First-principles data

Task: estimate the DFT (r2SCAN) result for HfFeNiAl (F-43m).
Answer: real part of the dielectric function at 633 nm 2.6 and dielectric loss factor ε″ at 633 nm wavelength 18

Task: estimate the DFT (r2SCAN) result for Ba2IrAuC (P4/mmm).
Answer: real part of the dielectric function at 633 nm -0.36 and dielectric loss factor ε″ at 633 nm wavelength 11

Task: estimate the DFT (r2SCAN) result for YMoGe3 (No. 194).
Answer: real part of the dielectric function at 633 nm 15 and dielectric loss factor ε″ at 633 nm wavelength 18

Q: What does DFT (r2SCAN) give for Sc2Rh3Si (No. 194)?
A: The real part of the dielectric function at 633 nm is 0.39 and the dielectric loss factor ε″ at 633 nm wavelength is 28.

Task: estimate the DFT (r2SCAN) result for ZrPd3 (No. 221).
Answer: real part of the dielectric function at 633 nm 33 and dielectric loss factor ε″ at 633 nm wavelength 36

Q: What does DFT (r2SCAN) give for Ni6InAl (No. 123)?
A: The real part of the dielectric function at 633 nm is -12 and the dielectric loss factor ε″ at 633 nm wavelength is 22.

Q: What does DFT (r2SCAN) give for YMn2C2 (No. 70)?
A: The real part of the dielectric function at 633 nm is 1.8 and the dielectric loss factor ε″ at 633 nm wavelength is 17.

Q: What does r2SCAN+rVV10 give for C8H24Br3N4O4Pd (No. 5)?
A: The real part of the dielectric function at 633 nm is 2.4 and the dielectric loss factor ε″ at 633 nm wavelength is 0.19.

Q: What does r2SCAN+rVV10 give for Ti2TeS3 (No. 6)?
A: The real part of the dielectric function at 633 nm is 3.9 and the dielectric loss factor ε″ at 633 nm wavelength is 10.

Q: What does DFT (r2SCAN) give for Ca2Au3Ga6 (P-62m)?
A: The real part of the dielectric function at 633 nm is -4.8 and the dielectric loss factor ε″ at 633 nm wavelength is 19.

Task: estimate the DFT (r2SCAN) result for SrAu9Bi2 (No. 166).
Answer: real part of the dielectric function at 633 nm -0.90 and dielectric loss factor ε″ at 633 nm wavelength 20

Q: What does DFT (r2SCAN) give for LiNb2O5 (No. 63)?
A: The real part of the dielectric function at 633 nm is 1.1 and the dielectric loss factor ε″ at 633 nm wavelength is 0.46.

Q: What does r2SCAN+rVV10 give for Rb2Sc2Bi2S (No. 139)?
A: The real part of the dielectric function at 633 nm is 8.0 and the dielectric loss factor ε″ at 633 nm wavelength is 7.3.

Q: What does DFT (r2SCAN) give for Au3Sb2 (No. 164)?
A: The real part of the dielectric function at 633 nm is -22 and the dielectric loss factor ε″ at 633 nm wavelength is 32.

Task: estimate the r2SCAN+rVV10 result for KBi2 (No. 227).
Answer: real part of the dielectric function at 633 nm -16 and dielectric loss factor ε″ at 633 nm wavelength 3.0

Q: What does DFT (r2SCAN) give for La3Ni3In8 (No. 12)?
A: The real part of the dielectric function at 633 nm is -1.7 and the dielectric loss factor ε″ at 633 nm wavelength is 23.